According to r2SCAN+rVV10, a C atom (in C6H18MoN3; bonded to 3 H and N; one of 6 alike) of the adsorbed product of the step O-H* + Mo(NMe2)4 → O-Mo(NMe2)3* + HNMe2 on OH-terminated α-cristobalite SiO2(101) bearing 4.9 single Si–OH groups per square nanometer (areal coverage of 0.61 per square nanometer) (remark: the product may have lower forms) has a minimum C–H bond length of 1.09 Å, a length of the longest carbon–hydrogen bond of 1.10 Å, a bond distance R(C–N) of 1.45 Å and a height above the topmost non-hydrogen atom of the adsorbate-free surface of 2.8 Å. According to PBEsol on r2SCAN geometries, the recoil ejection of HfF5 from the surface of m-HfO2(-111) surface, modified from bare by replacing O with 2 F (10.7 nm⁻²) (HfF5 with its shared ligands kicked outward normal to the surface, its Hf bonded to 2 surface F atoms and its F atoms making 3 bonds to surface Hf, Hf 1.89 Å under the uppermost atom, 1.31 nm², 0 K) (remark: not checked against measurements) has an energy to remove a neutral HfF5 fragment to infinity without any relaxation of 12.89 eV. At the r2SCAN+rVV10 level, the band of the rock of AsH2 bonded to Si (one mode per cell) at the reacting site after the step AsH3(g) → AsH2* + H* (at the two atoms of one dimer (bare Si and bare C)) on clean Si(001)-2×1 (2.4 nm² cell) (remark: the product may have lower forms) shows a contribution of the assigned motion to the band of 70 %. According to DD-r2SCAN, As_Si-B_C in 4H-carborundum (on the quasi-cubic site of C and the quasi-cubic site of Si, net spin 1 μB at charge +1 and 0 μB at charge 0) (remark: the carrier changes its orbital on the way; from an extrapolated curve; such barriers missed their lab check, and real ones can be far lower) has a classical hole capture barrier at charge 0 from the configuration coordinate diagram of 0.00 eV.